Calculated properties

Task: estimate the optB88-vdW on rev-vdW-DF2 geometries result for an ordered monolayer of C6H6O (R-OH → RO* + ½ H2, R = phenyl) on bare Ta(110) (remark: this kind of calculation missed its lab check; at one density or more, a ring has leant over, and binds through its carbons).
Answer: packing density with the lowest energy per molecule (out of 3.72, 4.35 and 5.21) 3.72 molecules/nm²

Q: What does BEEF-vdW on rev-vdW-DF2 geometries give for an ordered monolayer of the phosphonic acid C18H39O3P (R-PO(OH)2 → RPO3H* + ½ H2, R = octadecyl) on bare (100) surface of ZrN (remark: this kind of calculation missed its lab check)?
A: The packing density with the lowest energy per molecule (out of 3.18, 3.82 and 4.77) is 3.18 molecules/nm².

Q: What does r²SCAN+rVV10 on rev-vdW-DF2 geometries give for an ordered monolayer of the phosphonic acid C11H25O4P (R-PO(OH)2 → RPO3H* + ½ H2, R = 11-hydroxyundecyl) on Ir(111) (clean surface) (remark: this kind of calculation missed its lab check)?
A: The packing density with the lowest energy per molecule (out of 3.93, 4.49 and 5.24) is 3.93 molecules/nm².

Q: What does BEEF-vdW on rev-vdW-DF2 geometries give for an ordered monolayer of the carboxylic acid C5H10O2 (R-COOH → RCOO* + ½ H2, R = butyl) on bare (110) surface of NiAl (remark: this kind of calculation missed its lab check)?
A: The packing density with the lowest energy per molecule (out of 3.46 and 4.33) is 4.33 molecules/nm².

Q: What does rev-vdW-DF2 give for an ordered monolayer of the carboxylic acid C9H18O2 (R-COOH → RCOO* + ½ H2, R = octyl) on bare (100) surface of TiC (remark: this kind of calculation missed its lab check)?
A: The packing density with the lowest energy per molecule (out of 3.57, 4.29 and 5.36) is 4.29 molecules/nm².

Task: estimate the r²SCAN+rVV10 on rev-vdW-DF2 geometries result for an ordered monolayer of the thiol C12H23F3S (R-SH → RS* + ½ H2, R = 12,12,12-trifluorododecyl) on bare Ni(111) (remark: this kind of calculation missed its lab check).
Answer: packing density with the lowest energy per molecule (out of 3.21, 3.85 and 4.81) 3.21 molecules/nm²

Task: estimate the rev-vdW-DF2 result for an ordered monolayer of the carboxylic acid C12H25NO2 (R-COOH → RCOO* + H*, R = 11-aminoundecyl, H* on a surface anion) on bare AlN(10-10) (remark: this kind of calculation missed its lab check).
Answer: packing density with the lowest energy per molecule (out of 2.59, 3.24 and 4.32) 3.24 molecules/nm²

Task: estimate the optB88-vdW on rev-vdW-DF2 geometries result for an ordered monolayer of the carboxylic acid C7H5F9O2 (R-COOH → RCOO* + ½ H2, R = 1H,1H,2H,2H-perfluorohexyl) on Rh(111) (clean surface) (remark: this kind of calculation missed its lab check).
Answer: packing density with the lowest energy per molecule (out of 2.3, 2.68 and 3.22) 3.22 molecules/nm²

Q: What does optB88-vdW on rev-vdW-DF2 geometries give for an ordered monolayer of the thiol C6HF5S (R-SH → RS* + ½ H2, R = pentafluorophenyl) on Mo(110) (clean surface) (remark: this kind of calculation missed its lab check; at one density or more, a packing with broken molecules is lower, so the layer may not last)?
A: The packing density with the lowest energy per molecule (out of 2.86, 3.58 and 4.09) is 3.58 molecules/nm².

Task: estimate the BEEF-vdW on rev-vdW-DF2 geometries result for an ordered monolayer of C6H6O (R-OH → RO* + ½ H2, R = phenyl) on Pt(111) (clean surface) (remark: this kind of calculation missed its lab check).
Answer: packing density with the lowest energy per molecule (out of 3.75, 4.28 and 5) 3.75 molecules/nm²

Q: What does optB88-vdW on rev-vdW-DF2 geometries give for an ordered monolayer of the phosphonic acid C4H11O3P (R-PO(OH)2 → RPO3H* + ½ H2, R = butyl) on bare Ti(0001) (remark: this kind of calculation missed its lab check; r2SCAN+rVV10's magnetism here may be an artefact; at one density or more, without spin, though the layer may be magnetic; at one density or more, a packing that reacted further is lower, so the layer may not last)?
A: The packing density with the lowest energy per molecule (out of 3.37, 3.85 and 4.49) is 3.37 molecules/nm².

Q: What does optB88-vdW on rev-vdW-DF2 geometries give for an ordered monolayer of the phosphonic acid C18H39O3P (R-PO(OH)2 → RPO3H* + H*, R = octadecyl, H* on a surface anion) on clean rutile GeO2(110) (remark: this kind of calculation missed its lab check; sensitive to the slab's thickness; at one density or more, not every molecule is bonded to the surface; at one density or more, protons moved, so the layer isn't quite the equation's product)?
A: The packing density with the lowest energy per molecule (out of 2.8, 3.74 and 4.2) is 2.80 molecules/nm².

Q: What does optB88-vdW on rev-vdW-DF2 geometries give for an ordered monolayer of the alcohol C10H5F17O (R-OH → RO* + H*, R = 1H,1H,2H,2H-perfluorodecyl, H* on a surface anion) on clean anatase TiO2(101) surface (remark: this kind of calculation missed its lab check; at one density or more, protons moved, so the layer isn't quite the equation's product)?
A: The packing density with the lowest energy per molecule (out of 2.07, 2.58 and 3.45) is 2.58 molecules/nm².

Q: What does BEEF-vdW on rev-vdW-DF2 geometries give for an ordered monolayer of the sulfonic acid C8H18O3S (R-SO3H → RSO3* + H*, R = octyl, H* on a surface anion) on bare monoclinic ZrO2(001) (remark: this kind of calculation missed its lab check; at one density or more, includes a rearrangement of the surface)?
A: The packing density with the lowest energy per molecule (out of 2.48 and 3.73) is 2.48 molecules/nm².

Task: estimate the r²SCAN+rVV10 on rev-vdW-DF2 geometries result for an ordered monolayer of the sulfonic acid C8H18O3S (R-SO3H → RSO3* + ½ H2, R = octyl) on bare (100) surface of TiN (remark: this kind of calculation missed its lab check).
Answer: packing density with the lowest energy per molecule (out of 3.2, 3.74 and 4.48) 3.20 molecules/nm²

Task: estimate the rev-vdW-DF2 result for an ordered monolayer of the thiol C6H6S (R-SH → RS* + ½ H2, R = phenyl) on Cu(110) (clean surface) (remark: this kind of calculation missed its lab check; without the metal adatoms that real thiolates bind; at one density or more, a ring has leant over, and binds through its carbons).
Answer: packing density with the lowest energy per molecule (out of 3.19, 3.72 and 4.46) 3.19 molecules/nm²

Q: What does BEEF-vdW on rev-vdW-DF2 geometries give for an ordered monolayer of the carboxylic acid C13H26O2 (R-COOH → RCOO* + H*, R = dodecyl, H* on a surface anion) on bare (10-10) surface of GaN (remark: this kind of calculation missed its lab check)?
A: The packing density with the lowest energy per molecule (out of 2.43, 3.04 and 4.06) is 3.04 molecules/nm².

Q: What does rev-vdW-DF2 give for an ordered monolayer of the phosphonic acid C12H27O3P (R-PO(OH)2 → RPO3H* + H*, R = dodecyl, H* on a surface anion) on bare β-Ga2O3(010) (remark: this kind of calculation missed its lab check; at one density or more, protons moved, so the layer isn't quite the equation's product; at one density or more, includes a rearrangement of the surface)?
A: The packing density with the lowest energy per molecule (out of 1.46, 2.91 and 4.37) is 1.46 molecules/nm².

Q: What does optB88-vdW on rev-vdW-DF2 geometries give for an ordered monolayer of the phosphonic acid C11H26NO3P (R-PO(OH)2 → RPO3H* + ½ H2, R = 11-aminoundecyl) on Au(111) (clean surface) (remark: this kind of calculation missed its lab check; without the herringbone reconstruction)?
A: The packing density with the lowest energy per molecule (out of 3.43, 3.92 and 4.58) is 4.58 molecules/nm².

Task: estimate the BEEF-vdW on rev-vdW-DF2 geometries result for an ordered monolayer of the carboxylic acid C9H18O2 (R-COOH → RCOO* + ½ H2, R = octyl) on bare β-Mo2N(001) (remark: this kind of calculation missed its lab check; r2SCAN+rVV10's magnetism here may be an artefact).
Answer: packing density with the lowest energy per molecule (out of 3.69 and 5.54) 3.69 molecules/nm²

Q: What does r²SCAN+rVV10 on rev-vdW-DF2 geometries give for an ordered monolayer of the phosphonic acid C6H6F9O3P (R-PO(OH)2 → RPO3H* + ½ H2, R = 1H,1H,2H,2H-perfluorohexyl) on Ag(111) (clean surface) (remark: this kind of calculation missed its lab check)?
A: The packing density with the lowest energy per molecule (out of 2.32, 2.78 and 3.47) is 3.47 molecules/nm².

Task: estimate the BEEF-vdW on rev-vdW-DF2 geometries result for an ordered monolayer of the sulfonic acid C4H10O3S (R-SO3H → RSO3* + H*, R = butyl, H* on a surface anion) on bare α-Al2O3(1-102) (remark: this kind of calculation missed its lab check).
Answer: packing density with the lowest energy per molecule (out of 2.74 and 4.11) 4.11 molecules/nm²

Q: What does rev-vdW-DF2 give for an ordered monolayer of the carboxylic acid C9H18O2 (R-COOH → RCOO* + ½ H2, R = octyl) on uncoated θ-TaN(0001) whose outermost layer is Ta (remark: this kind of calculation missed its lab check; at one density or more, a carboxylate has bent over, and binds through its carbon too)?
A: The packing density with the lowest energy per molecule (out of 3.84, 4.48 and 5.38) is 3.84 molecules/nm².

Q: What does rev-vdW-DF2 give for an ordered monolayer of the aminosilane C10H17NSi (O-H* + R-SiMe2(NMe2) → O-SiMe2R* + HNMe2, R = phenyl) on hydroxylated wurtzite ZnO(0001), with 5.6 bridging OH per nm² (remark: this kind of calculation missed its lab check; the polar slab has an unscreened field; at one density or more, includes a rearrangement of the surface)?
A: The packing density with the lowest energy per molecule (out of 2.22 and 2.77) is 2.22 molecules/nm².

Q: What does rev-vdW-DF2 give for an ordered monolayer of the amine C8H19N (R-NH2 → RNH2*, R = octyl) on bare WC(0001), ending in W (remark: this kind of calculation missed its lab check)?
A: The packing density with the lowest energy per molecule (out of 3.9, 4.55 and 5.47) is 3.90 molecules/nm².

Task: estimate the optB88-vdW on rev-vdW-DF2 geometries result for an ordered monolayer of the phosphonic acid C6H7O3P (R-PO(OH)2 → RPO3H* + ½ H2, R = phenyl) on bare (110) surface of RuAl (remark: this kind of calculation missed its lab check; r2SCAN+rVV10's magnetism here may be an artefact; at one density or more, a ring has leant over, and binds through its carbons).
Answer: packing density with the lowest energy per molecule (out of 3.19 and 3.99) 3.99 molecules/nm²

Q: What does rev-vdW-DF2 give for an ordered monolayer of the phosphonic acid C18H39O3P (R-PO(OH)2 → RPO3H* + H*, R = octadecyl, H* on a surface anion) on bare (110) surface of RuO2 (remark: this kind of calculation missed its lab check; r2SCAN+rVV10's magnetism here may be an artefact; at one density or more, not every molecule is bonded to the surface; at one density or more, protons moved, so the layer isn't quite the equation's product; at one density or more, without spin, though the layer may be magnetic; at one density or more, a proton has passed between the heads, so the equation gives their average form)?
A: The packing density with the lowest energy per molecule (out of 2.55, 3.4 and 5.1) is 2.55 molecules/nm².

Q: What does rev-vdW-DF2 give for an ordered monolayer of the carboxylic acid C7H5F9O2 (R-COOH → RCOO* + ½ H2, R = 1H,1H,2H,2H-perfluorohexyl) on Ru(0001) (clean surface) (remark: this kind of calculation missed its lab check)?
A: The packing density with the lowest energy per molecule (out of 2.27, 2.65 and 3.17) is 3.17 molecules/nm².

Q: What does rev-vdW-DF2 give for an ordered monolayer of the alcohol C18H38O (R-OH → RO* + H*, R = octadecyl, H* on a surface anion) on bare tetragonal SrTiO3(001), TiO2-ended (remark: this kind of calculation missed its lab check; at one density or more, protons moved, so the layer isn't quite the equation's product)?
A: The packing density with the lowest energy per molecule (out of 3.3 and 4.95) is 3.30 molecules/nm².

Q: What does optB88-vdW on rev-vdW-DF2 geometries give for an ordered monolayer of the alkene C9H10 (Si-H* + R-CH=CH2 → Si-CH2CH2R*, R = benzyl) on Si(111), with one H on each top Si atom (remark: this kind of calculation missed its lab check)?
A: The packing density with the lowest energy per molecule (out of 3.13, 3.91 and 5.21) is 3.91 molecules/nm².

Q: What does r²SCAN+rVV10 on rev-vdW-DF2 geometries give for an ordered monolayer of the phosphonic acid C10H6F17O3P (R-PO(OH)2 → RPO3H* + ½ H2, R = 1H,1H,2H,2H-perfluorodecyl) on Re(0001) (clean surface) (remark: this kind of calculation missed its lab check)?
A: The packing density with the lowest energy per molecule (out of 2.54, 3.05 and 3.81) is 3.81 molecules/nm².

Task: estimate the r²SCAN+rVV10 on rev-vdW-DF2 geometries result for an ordered monolayer of the silanetriol C11H27NO3Si (O-H* + R-Si(OH)3 → O-Si(OH)2R* + H2O, R = 11-aminoundecyl) on hexagonal 4H-SiC(0001) with one OH per top-layer Si (remark: this kind of calculation missed its lab check; on the hexagonally stacked one of this polytype's two terraces; the silanes aren't cross-linked).
Answer: packing density with the lowest energy per molecule (out of 3.49, 4.07 and 4.88) 4.07 molecules/nm²